Computed values

ordered CdS$_{0.75}$Se$_{0.25}$ [Cm]
functional: LAK
calculated band gap: 1.71 eV

As1 O4 Pd1 [I4$_{1}$md], (110) facet, 9.2 Å film
functional: HSE06
remark: doubtful
electron affinity: 7.75 eV

Ba2LaAu [P4mm], (110) surface, 5.5 Å film
functional: WC
calculated band gap: 0.00 eV

C2 Mn3 Pt1 V2 [Cm]
functional: AM05
remark: doubtful: it includes the strain energy of another functional's geometry
energy of formation: -0.23 eV/atom

cadmium hexafluorozirconate [Fm-3m], (001) facet, 8.4 Å film
functional: MACE-MPA-0+D3(BJ) (machine-learned potential)
surface energy: 0.36 J/m2

Nb1 Ta1 Ti3, thin (110)-oriented layer, about 10 Å thick (on the ordered crystal's own axes)
functional: optB86b-vdW
density of states within about 0.2 eV of the Fermi level: 1.626 states/eV per atom

ordered Cs$_{0.5}$Na$_{0.5}$C [Pbcm], neutral carbon vacancy ($\mathrm{V_{C}}$) (5-fold site), 32-atom cell
functional: r2SCAN
remark: doubtful: a label or description may not fit the structure that was computed
mean outward shift of the defect site's first shell of neighbours: -0.374 Å
largest shift of a host atom: 0.382 Å

Ga2 Mg2 S5 [P-3m1], 2D sheet, 2 layers
functional: rVV10
electron affinity: 4.60 eV

F6 Fe1 Y1 [C2/m], (100) facet, 13.1 Å film
functional: HISS
ionization energy: 11.53 eV

Ca2 Ir4 Ni1 P3 [P-4m2], copper on the iridium site ($\mathrm{Cu_{Ir}}$) (site 3 of 3), 1 in 12
functional: r2SCAN+SOC
density of states within about 0.4 eV of the Fermi level: 0.475 states/eV per atom

copper germanide [I4/mmm], (100) facet, 11.0 Å film
functional: r2SCAN
surface energy: 1.30 J/m2

ordered MoP$_{0.75}$As$_{1.25}$ [Cm], neutral interstitial oxygen ($\mathrm{O_{i}}$), 36-atom cell, from the pure elements
functional: vdW-DF2
remark: doubtful: it includes the strain energy of another functional's geometry
defect formation energy: -0.67 eV

TaVSi2As2 [P4mm]
functional: LAK
density of states within about 0.4 eV of the Fermi level: 0.237 states/eV per atom

cadmium tin phosphide chalcopyrite, mercury on the cadmium site ($\mathrm{Hg_{Cd}}$), 1 in 8
functional: optB88-vdW
remark: doubtful: it includes the strain energy of another functional's geometry
substitution energy: 0.68 eV

Ag8 Al3 [C2/m]
functional: r2SCAN
volume: 16.6 Å³/atom

Al3 Hf1 Ni12 [P4/mmm]
functional: HSE06
density of states within about 0.4 eV of the Fermi level: 0.230 states/eV per atom
spin polarisation near the Fermi level: 1.74 %
largest spin moment on one atom: 0.629 μB